Computed values

a-InGaO (In:Ga = 1:1), O atom (bonded to 3 Ga; 2.47 Å from the defect) at an O vacancy with one H 2.1 Å away (charge -1; as H on metal; the missing O was bonded to 3 Ga; the metals nearest to the vacant site are Ga at 1.7 Å, In at 1.7 Å, Ga at 2.7 Å, Ga at 3.3 Å and Ga at 3.4 Å) by LAK on r2SCAN geometries (remark: such values missed their lab check; a learned potential made the glass; metals trap two of the electrons, and in HSE06 such forms are almost never as stable as charge +1; includes a lasting rearrangement of the glass) -> ¹⁷O C_Q 6.02 MHz
amorphous In-Ga-Zn-O (In:Ga:Zn = 1:4:1), O atom (bonded to 2 In, 1 Ga and 1 Zn; 3.14 Å from the defect) at an O vacancy holding two H (charge 0; as two H on metals; the missing O was bonded to 1 In, 1 Ga and 2 Zn; nearest metals Zn at 1.9 Å, Zn at 2.0 Å, In at 2.2 Å, Ga at 2.3 Å and Ga at 3.6 Å) by LAK on r2SCAN geometries (remark: such values missed their lab check; a learned potential made the glass; includes a lasting rearrangement of the glass) -> ¹⁷O C_Q -2.49 MHz
a-GaZnO (Ga:Zn = 2:1), O atom (bonded to 2 Ga and 1 Zn; 3.20 Å from the defect) (the higher in coupling of 2 such) at an O vacancy (charge +2; the missing O was bonded to 3 Ga; nearest metals Ga at 1.9 Å, Ga at 1.9 Å, Ga at 2.1 Å, Ga at 3.2 Å and Zn at 3.5 Å) by r2SCAN meta-GGA (remark: such values missed their lab check; a learned potential made the glass; includes a lasting rearrangement of the glass) -> ¹⁷O C_Q 5.36 MHz, EFG tensor asymmetry 0.53
a-InZnO (In:Zn = 1:2), O atom (bonded to 2 In and 2 Zn; 2.86 Å from the defect) at an O vacancy holding one H (charge +1; as H on metal; the missing O was bonded to 2 In and 2 Zn; nearest metals Zn at 1.9 Å, In at 2.0 Å, Zn at 2.3 Å, In at 2.4 Å and Zn at 3.3 Å) by LAK on r2SCAN geometries (remark: such values missed their lab check; a learned potential made the glass; the sign means little, as η is near 1) -> ¹⁷O C_Q 2.08 MHz
a-InGaO (In:Ga = 1:5), O atom (bonded to 1 In and 2 Ga; 3.18 Å from the defect) at an O vacancy (charge 0; the missing O was bonded to 1 In and 2 Ga; nearest metals Ga at 1.4 Å, In at 2.0 Å, Ga at 2.7 Å, Ga at 2.9 Å and Ga at 3.3 Å) by HSE06 on r2SCAN geometries (remark: such values missed their lab check; a learned potential made the glass) -> ¹⁷O C_Q 6.24 MHz
amorphous Ga-Zn oxide (Ga:Zn = 1:1), O atom (bonded to 2 Ga and 1 Zn; 3.39 Å from the defect) at an O vacancy (charge +2; the missing O was bonded to 2 Ga and 1 Zn; nearest metals Ga at 1.6 Å, Ga at 2.0 Å, Zn at 2.0 Å, Zn at 3.0 Å and Zn at 3.4 Å) by HSE06 on r2SCAN geometries (remark: such values missed their lab check; a learned potential made the glass; includes a lasting rearrangement of the glass; the sign means little, as η is near 1) -> ¹⁷O C_Q 4.53 MHz
amorphous In-Ga-Zn-O (In:Ga:Zn = 2:3:1), O atom (neighbours Ga at 1.87 Å (which has 6 O), In at 2.08 Å (6 O), In at 2.12 Å (5 O); 3.84 Å from the defect) at an O vacancy (charge +2; the missing O was bonded to 2 In and 2 Zn; nearest metals In at 1.8 Å, Zn at 2.0 Å, Zn at 2.3 Å, In at 3.0 Å and Ga at 3.3 Å) by r2SCAN meta-GGA (remark: such values missed their lab check; a learned potential made the glass) -> ¹⁷O C_Q 4.59 MHz, EFG tensor asymmetry 0.78
Ga2O3 (amorphous), O atom (neighbours Ga at 1.77 Å (which has 4 O), Ga at 1.78 Å (4 O); 1.89 Å from the defect) at an O vacancy (charge +2; the missing O was bonded to 3 Ga; nearest metals Ga at 2.4 Å, Ga at 2.7 Å, Ga at 2.8 Å, Ga at 3.0 Å and Ga at 3.0 Å) by HSE06 on r2SCAN geometries (remark: such values missed their lab check; a learned potential made the glass) -> ¹⁷O C_Q -5.98 MHz, EFG tensor asymmetry 0.47
a-InZnO (In:Zn = 5:1), O atom (bonded to 4 In; 3.13 Å from the defect) at interstitial H (charge -1; as H on metal; nearest metals In at 1.8 Å, In at 1.9 Å, In at 2.1 Å, Zn at 3.1 Å and In at 3.4 Å) by r2SCAN meta-GGA (remark: such values missed their lab check; a learned potential made the glass; the structure isn't a minimum in HSE06; usually not the lowest form at this charge) -> ¹⁷O C_Q 2.44 MHz, EFG tensor asymmetry 0.60
amorphous In-Ga-Zn oxide (In:Ga:Zn = 5:1:6), O atom (bonded to 2 In and 2 Zn; 2.91 Å from the defect) at an O vacancy (charge +2; the missing O was bonded to 4 Zn; nearest metals Zn at 2.5 Å, Zn at 2.6 Å, Zn at 2.6 Å, Zn at 2.9 Å and Zn at 3.0 Å) by r2SCAN meta-GGA (remark: such values missed their lab check; a learned potential made the glass) -> ¹⁷O C_Q -1.69 MHz, EFG tensor asymmetry 0.68
a-InGaO (In:Ga = 2:1), O atom (bonded to 2 In and 1 Ga; 3.56 Å from the defect) at interstitial H (charge -1; as H on metal; nearest metals In at 1.8 Å, In at 2.0 Å, In at 3.0 Å, In at 3.4 Å and Ga at 3.5 Å) by LAK on r2SCAN geometries (remark: such values missed their lab check; a learned potential made the glass; usually not the lowest form at this charge; includes a lasting rearrangement of the glass) -> ¹⁷O C_Q 4.82 MHz
amorphous In-Ga-Zn oxide (In:Ga:Zn = 3:1:1), O atom (neighbours Zn at 2.07 Å (which has 4 O), In at 2.10 Å (5 O), In at 2.27 Å (4 O), In at 2.29 Å (6 O); 1.7 Å from the defect) at an O vacancy (charge +2; the missing O was bonded to 2 In and 2 Zn; nearest metals In at 2.0 Å, In at 2.2 Å, Zn at 2.6 Å, Zn at 2.9 Å and Zn at 3.1 Å) by r2SCAN meta-GGA (remark: such values missed their lab check; a learned potential made the glass; includes a lasting rearrangement of the glass) -> ¹⁷O C_Q 1.46 MHz, EFG tensor asymmetry 0.68
amorphous Ga-Zn oxide (Ga:Zn = 1:5), O atom (bonded to 4 Zn; 3.74 Å from the defect) at interstitial H (charge -1; as a hydroxyl; nearest metals Zn at 2.5 Å, Zn at 2.5 Å, Zn at 2.6 Å, Zn at 2.6 Å and Zn at 2.9 Å) by r2SCAN meta-GGA (remark: such values missed their lab check; a learned potential made the glass; it may ionize in a larger cell; metals trap two of the electrons, and in HSE06 such forms are almost never as stable as charge +1; includes a lasting rearrangement of the glass) -> ¹⁷O C_Q -2.07 MHz, EFG tensor asymmetry 0.52
amorphous In-Ga-Zn-O (In:Ga:Zn = 2:1:2), O atom (bonded to 1 In, 1 Ga and 1 Zn; 2.99 Å from the defect) at two interstitial H from a split H2 (charge 0; as one H on metal and a hydroxyl; the metals nearest to either H are Zn at 1.6 Å, In at 2.7 Å, In at 2.8 Å, Zn at 2.8 Å and In at 3.1 Å) by HSE06 on r2SCAN geometries (remark: such values missed their lab check; a learned potential made the glass) -> ¹⁷O C_Q 4.99 MHz
amorphous In-Ga-Zn-O (In:Ga:Zn = 3:2:1), O atom (bonded to 3 In; 3.24 Å from the defect) at interstitial H (charge -1; as a hydroxyl; nearest metals Ga at 2.6 Å, Ga at 2.6 Å, In at 2.6 Å, Ga at 2.6 Å and In at 2.7 Å) by r2SCAN meta-GGA (remark: such values missed their lab check; a learned potential made the glass; it may ionize in a larger cell; metals trap two of the electrons, and in HSE06 such forms are almost never as stable as charge +1) -> ¹⁷O C_Q 4.27 MHz, EFG tensor asymmetry 0.62
amorphous In-Ga-Zn oxide (In:Ga:Zn = 1:2:1), O atom (bonded to 3 Ga; to 3 Ga and 1 Zn without the defect; 3.93 Å from the defect) at an O vacancy with one H 2.4 Å away (charge -1; as H on metal; the missing O was bonded to 3 Ga; the metals nearest to the vacant site are Ga at 1.4 Å, Zn at 2.0 Å, Ga at 2.3 Å, Zn at 3.0 Å and Ga at 3.2 Å) by r2SCAN meta-GGA (remark: such values missed their lab check; a learned potential made the glass; metals trap two of the electrons, and in HSE06 such forms are almost never as stable as charge +1) -> ¹⁷O C_Q 3.95 MHz, EFG tensor asymmetry 0.83
a-InZnO (In:Zn = 2:1), O atom (neighbours Zn at 1.98 Å (which has 4 O), In at 2.09 Å (4 O), In at 2.18 Å (6 O), In at 2.23 Å (6 O); 3.18 Å from the defect) at an O vacancy holding one H (charge +1; as H on metal; the missing O was bonded to 3 In and 1 Zn; nearest metals In at 2.1 Å, Zn at 2.4 Å, In at 2.6 Å, In at 2.7 Å and In at 3.0 Å) by r2SCAN meta-GGA (remark: such values missed their lab check; a learned potential made the glass; includes a lasting rearrangement of the glass) -> ¹⁷O C_Q -3.04 MHz, EFG tensor asymmetry 0.15
InGaZnO4 (amorphous), O atom (bonded to 3 In and 1 Ga; to 2 In and 1 Ga without the defect; 3.14 Å from the defect) at an O vacancy holding two H (charge 0; as one H on metal and a hydroxyl; the missing O was bonded to 3 In; nearest metals In at 2.0 Å, In at 2.2 Å, In at 2.3 Å, Zn at 3.0 Å and In at 3.2 Å) by LAK on r2SCAN geometries (remark: such values missed their lab check; a learned potential made the glass; includes a lasting rearrangement of the glass; the sign means little, as η is near 1) -> ¹⁷O C_Q 1.86 MHz
amorphous In-Ga oxide (In:Ga = 1:2), O atom (bonded to 2 In and 1 Ga at 1.83 to 2.20 Å), defect-free, quenched sample 7 by LAK on r2SCAN geometries (remark: such values missed their lab check; a learned potential made the glass; the sign means little, as η is near 1) -> ¹⁷O C_Q 3.40 MHz
a-InGaO (In:Ga = 3:1), O atom (bonded to 3 In and 1 Ga at 1.90 to 2.26 Å), no defects, quench #8 by r2SCAN with semicore states (remark: such values missed their lab check; a learned potential made the glass) -> ¹⁷O C_Q 2.93 MHz
a-GaZnO (Ga:Zn = 5:1), O atom (bonded to 3 Ga and 1 Zn at 1.87 to 2.06 Å), no defects, quench #5 by r2SCAN with semicore states (remark: such values missed their lab check; a learned potential made the glass) -> ¹⁷O C_Q -2.69 MHz
amorphous In-Ga-Zn-O (In:Ga:Zn = 2:1:3), O atom (bonded to 1 In, 1 Ga and 1 Zn; to 2 In, 1 Ga and 1 Zn without the defect; 2.65 Å from the defect) at interstitial H (charge -1; as H on metal; nearest metals Ga at 1.6 Å, In at 2.1 Å, In at 2.9 Å, Zn at 3.4 Å and Ga at 3.7 Å) by LAK on r2SCAN geometries (remark: such values missed their lab check; a learned potential made the glass; usually not the lowest form at this charge; includes a lasting rearrangement of the glass) -> ¹⁷O C_Q 3.45 MHz
a-InZnO (In:Zn = 1:1), O atom (bonded to 3 In and 1 Zn; 3.10 Å from the defect) at an O vacancy holding two H (charge +2; as one H on metal and a hydroxyl; the missing O was bonded to 2 In and 2 Zn; nearest metals Zn at 1.9 Å, In at 2.1 Å, Zn at 2.6 Å, In at 3.0 Å and In at 3.6 Å) by r2SCAN meta-GGA (remark: such values missed their lab check; a learned potential made the glass; the sign means little, as η is near 1) -> ¹⁷O C_Q 3.63 MHz, EFG tensor asymmetry 0.92